First-principles data

Q: What does HSE06 at r2SCAN's lattice give for a pair made of a B-on-Si substitution and a F-on-O substitution in low quartz (silica) (q = 0, point group C1)?
A: The ⟨d(B–O)⟩ over 3 O neighbors of the defect B is 1.365 Å and the length of the defect's F-Si bond is 1.578 Å.